Calculated properties

MnCo2Ge in Fm-3m, Sn substituting for Ge, 1 in 8 by r²SCAN → density of states within about 0.4 eV of the Fermi level 0.402 states/eV per atom, spin polarisation near the Fermi level 49.52 %, net spin moment of the cell 40.3 μB, largest spin moment on one atom 3.301 μB
ordered Mg0.5Zn1.5Rh in P21/m, monoclinic by GGA-PBEsol → formation energy -0.37 eV/atom
IrRhAl4, thin (010)-oriented layer, film thickness ~7 Å, plane indexed on the ordered lattice by HSE → density of states within about 0.2 eV of the Fermi level 0.301 states/eV per atom
TlIO4 in I41/a, tetragonal, (001) face, 12.6 Å thick layer by DFT-LDA → ionization potential 7.44 eV
Bi2AsTe in R-3m by DFT-LDA → density of states within about 0.4 eV of the Fermi level 0.530 states/eV per atom
Pt3AuSb8 in R-3, (0001) surface, 7.5 Å film by GGA-PBEsol → work function 4.67 eV
SrMg4AgZn2 in R-3m, rhombohedral by r²SCAN → density of states within about 0.4 eV of the Fermi level 0.397 states/eV per atom
Ti12CO3N2 in Cmm2, orthorhombic by HSE12s (remark: doubtful: the cell and its end members may not have kept one structure) → energy of mixing from Ti6C2N and Ti6O2N in the P42/mnm structure -13.18 meV/atom